Calculated properties

Within RPBE on rescaled r²SCAN geometries, Au (Fm-3m) (remark: not checked against measurements) is found to have a bulk ballistic conductance per area at 300 K (along [1-21]) of 0.836 ×10¹⁵ S/m².
NbP (I41md) was studied in PBEsol + non-self-consistent spin-orbit coupling on rescaled r²SCAN geometries (remark: not checked against measurements), where its bulk ballistic conductance per area at 300 K (along [010]) equals 0.0583 ×10¹⁵ S/m².
WSi2 (I4/mmm) was studied in PBEsol + non-self-consistent spin-orbit coupling on rescaled r²SCAN geometries (remark: not checked against measurements), where its bulk ballistic conductance per area at 300 K (along [010]) equals 0.131 ×10¹⁵ S/m².
Within DFT-r2SCAN, TiSi (Pnma) (remark: not checked against measurements) is found to have a bulk ballistic conductance per area at 300 K (along [100]) of 0.239 ×10¹⁵ S/m².